Computed values

[r²SCAN shifted to the HSE06 gap] Ag2MgScF7 [Imm2]: refractive index at long wavelengths = 1.55, electronic permittivity = 2.40, refractive index at 589 nm = 1.56, birefringence at long wavelengths = 0.006, birefringence at 589 nm = 0.005, Abbe number = 62
[r²SCAN shifted to the HSE06 gap] H3 Rb1 [R3m, rhombohedral]: refractive index at long wavelengths = 1.55, electronic permittivity = 2.41, refractive index at 589 nm = 1.60, birefringence at long wavelengths = 0.128, birefringence at 589 nm = 0.147, Abbe number = 16
[r²SCAN+rVV10 shifted to the HSE06 gap] LiAsF6·3H2O [P63mc, hexagonal]: refractive index at long wavelengths = 1.42, electronic permittivity = 2.02, refractive index at 589 nm = 1.43, birefringence at long wavelengths = 0.026, birefringence at 589 nm = 0.026, Abbe number = 99
[r²SCAN shifted to the HSE06 gap] Hf1 Mg1 O6 Sc2 [R3, rhombohedral]: refractive index at long wavelengths = 1.94, electronic permittivity = 3.78, refractive index at 589 nm = 1.98, birefringence at long wavelengths = 0.055, birefringence at 589 nm = 0.058, Abbe number = 45
[r²SCAN shifted to the HSE06 gap] Au2 O16 S4 Sr1 [C2/m, monoclinic]: refractive index at long wavelengths = 1.79, electronic permittivity = 3.22, refractive index at 589 nm = 1.86, birefringence at long wavelengths = 0.265, birefringence at 589 nm = 0.329, Abbe number = 15
[r²SCAN+rVV10 shifted to the HSE06 gap] Ba1 O8 Pu1 Te2 [C2/m, monoclinic]: refractive index at long wavelengths = 2.01, electronic permittivity = 4.03, refractive index at 589 nm = 2.07, birefringence at long wavelengths = 0.183, birefringence at 589 nm = 0.181, Abbe number = 18
[r²SCAN+rVV10 shifted to the HSE06 gap] Cu1 P1 Se4 [C2/c, monoclinic]: refractive index at long wavelengths = 3.00, electronic permittivity = 8.98, refractive index at 589 nm = 3.41, birefringence at long wavelengths = 0.711, birefringence at 589 nm = 1.470, onset of direct absorption at 1 per μm = 1.40 eV
[r²SCAN shifted to the HSE06 gap] aluminum niobate [Pbcn, orthorhombic]: refractive index at long wavelengths = 2.18, electronic permittivity = 4.77, refractive index at 589 nm = 2.25, birefringence at long wavelengths = 0.110, birefringence at 589 nm = 0.137, Abbe number = 24
[r²SCAN shifted to the HSE06 gap] Sr3Si8P14 [P21/c]: refractive index at long wavelengths = 3.01, electronic permittivity = 9.07, refractive index at 589 nm = 3.49, birefringence at long wavelengths = 0.082, birefringence at 589 nm = 0.189, onset of direct absorption at 1 per μm = 2.14 eV
[r²SCAN shifted to the HSE06 gap + spin-orbit coupling] H1 K3 Po1 [Pm-3m, cubic]: refractive index at long wavelengths = 2.05, electronic permittivity = 4.20, refractive index at 589 nm = 2.23, Abbe number = 6.3, onset of direct absorption at 1 per μm = 2.79 eV, calculated onset above band gap = 0.01 eV
[r²SCAN shifted to the HSE06 gap] Ag2 Al1 F6 Tl1 [R-3, rhombohedral]: refractive index at long wavelengths = 1.72, electronic permittivity = 2.97, refractive index at 589 nm = 1.76, birefringence at long wavelengths = 0.069, birefringence at 589 nm = 0.088, Abbe number = 28
[r²SCAN shifted to the HSE06 gap] defect chalcopyrite manganese thiogallate: refractive index at long wavelengths = 2.29, electronic permittivity = 5.23, refractive index at 589 nm = 2.38, birefringence at long wavelengths = 0.019, birefringence at 589 nm = 0.023, Abbe number = 18
[r²SCAN shifted to the HSE06 gap] Cu2 O5 Sr1 Y1 [P4/mmm, tetragonal]: refractive index at long wavelengths = 2.95, electronic permittivity = 8.71, refractive index at 589 nm = 5.03, birefringence at long wavelengths = 0.052, birefringence at 589 nm = 1.832, onset of direct absorption at 1 per μm = 1.73 eV
[r²SCAN+rVV10 shifted to the HSE06 gap] C22H18O6 [C2, monoclinic]: refractive index at long wavelengths = 1.85, electronic permittivity = 3.44, refractive index at 589 nm = 1.94, birefringence at long wavelengths = 0.404, birefringence at 589 nm = 0.486, Abbe number = 13
[r²SCAN shifted to the HSE06 gap + spin-orbit coupling] C12H36AgBiI12N4 [P-1, triclinic]: refractive index at long wavelengths = 2.09, electronic permittivity = 4.38, refractive index at 589 nm = 2.44, birefringence at long wavelengths = 0.093, birefringence at 589 nm = 0.277, onset of direct absorption at 1 per μm = 2.07 eV
[r²SCAN+U+rVV10 shifted to the HSE06 gap] Na2Ni(C5O5)2·6H2O [P-1]: refractive index at long wavelengths = 1.90, electronic permittivity = 3.61, refractive index at 589 nm = 2.16, birefringence at long wavelengths = 0.639, birefringence at 589 nm = 0.978, onset of direct absorption at 1 per μm = 2.72 eV
[r²SCAN+rVV10 shifted to the HSE06 gap] KCd3Cl7·4H2O [P21/m, monoclinic]: refractive index at long wavelengths = 1.72, electronic permittivity = 2.95, refractive index at 589 nm = 1.74, birefringence at long wavelengths = 0.044, birefringence at 589 nm = 0.047, Abbe number = 41
[r²SCAN shifted to the HSE06 gap] NaYP2O7 [P21]: refractive index at long wavelengths = 1.57, electronic permittivity = 2.48, refractive index at 589 nm = 1.59, birefringence at long wavelengths = 0.004, birefringence at 589 nm = 0.004, Abbe number = 73
[r²SCAN shifted to the HSE06 gap] weberite-type Ag2ZnAlF7: refractive index at long wavelengths = 1.55, electronic permittivity = 2.40, refractive index at 589 nm = 1.56, birefringence at long wavelengths = 0.001, birefringence at 589 nm = 0.001, Abbe number = 66
[r²SCAN+rVV10 shifted to the HSE06 gap] K2SrZrTe4 [P2/m]: refractive index at long wavelengths = 2.73, electronic permittivity = 7.43, refractive index at 589 nm = 3.73, birefringence at long wavelengths = 0.410, birefringence at 589 nm = 0.853, onset of direct absorption at 1 per μm = 0.96 eV
[r²SCAN+rVV10 shifted to the HSE06 gap] Cs3 S3 Sb1 [P213, cubic]: refractive index at long wavelengths = 2.00, electronic permittivity = 3.98, refractive index at 589 nm = 2.09, Abbe number = 14, onset of direct absorption at 1 per μm = 3.60 eV, calculated onset above band gap = 0.07 eV
[r²SCAN+rVV10 shifted to the HSE06 gap] Sm2(C4O4)3·4H2O [P21/c, monoclinic]: refractive index at long wavelengths = 1.86, electronic permittivity = 3.45, refractive index at 589 nm = 1.92, birefringence at long wavelengths = 0.258, birefringence at 589 nm = 0.295, Abbe number = 18
[r²SCAN shifted to the HSE06 gap] Tl2PbCu(NO2)6 [Fmmm]: refractive index at long wavelengths = 1.94, electronic permittivity = 3.75, refractive index at 589 nm = 2.04, birefringence at long wavelengths = 0.110, birefringence at 589 nm = 0.196, onset of direct absorption at 1 per μm = 2.35 eV
[r²SCAN+U shifted to the HSE06 gap] In2TiO3 [Pnma]: refractive index at long wavelengths = 2.71, electronic permittivity = 7.36, refractive index at 589 nm = 3.34, birefringence at long wavelengths = 0.237, birefringence at 589 nm = 0.481, onset of direct absorption at 1 per μm = 1.82 eV
[r²SCAN shifted to the HSE06 gap] K3 N2 Na1 O5 [Immm, orthorhombic]: refractive index at long wavelengths = 1.55, electronic permittivity = 2.40, refractive index at 589 nm = 1.57, birefringence at long wavelengths = 0.252, birefringence at 589 nm = 0.193, onset of direct absorption at 1 per μm = 1.99 eV
[r²SCAN+rVV10 shifted to the HSE06 gap] C16H20S2Si2 [P21/c, monoclinic]: refractive index at long wavelengths = 1.92, electronic permittivity = 3.67, refractive index at 589 nm = 2.08, birefringence at long wavelengths = 0.573, birefringence at 589 nm = 0.845, onset of direct absorption at 1 per μm = 3.00 eV
[r²SCAN+rVV10 shifted to the HSE06 gap] Rb3Ba2NpTe6 [C2/m]: refractive index at long wavelengths = 2.77, electronic permittivity = 7.66, refractive index at 589 nm = 2.38, birefringence at long wavelengths = 0.222, birefringence at 589 nm = 0.807, onset of direct absorption at 1 per μm = 0.68 eV
[r²SCAN shifted to the HSE06 gap] N2 Na1 V1 [I-42d, tetragonal]: refractive index at long wavelengths = 2.75, electronic permittivity = 7.58, refractive index at 589 nm = 3.24, birefringence at long wavelengths = 0.153, birefringence at 589 nm = 0.205, onset of direct absorption at 1 per μm = 2.55 eV
[r²SCAN+rVV10 shifted to the HSE06 gap] Cs1 Fe1 Se3 Zr1 [P21/m, monoclinic]: refractive index at long wavelengths = 2.78, electronic permittivity = 7.74, refractive index at 589 nm = 3.16, birefringence at long wavelengths = 0.565, birefringence at 589 nm = 1.175, onset of direct absorption at 1 per μm = 0.96 eV
[r²SCAN shifted to the HSE06 gap] trigonal tripotassium sodium diselenate: refractive index at long wavelengths = 1.60, electronic permittivity = 2.57, refractive index at 589 nm = 1.62, birefringence at long wavelengths = 0.022, birefringence at 589 nm = 0.023, Abbe number = 60
[r²SCAN shifted to the HSE06 gap] ZnPtF6 [R-3]: refractive index at long wavelengths = 1.72, electronic permittivity = 2.97, refractive index at 589 nm = 1.75, birefringence at long wavelengths = 0.021, birefringence at 589 nm = 0.025, Abbe number = 33
[r²SCAN+U shifted to the HSE06 gap] SrNi(SO4)2 [R-3]: refractive index at long wavelengths = 1.70, electronic permittivity = 2.89, refractive index at 589 nm = 1.71, birefringence at long wavelengths = 0.018, birefringence at 589 nm = 0.019, Abbe number = 71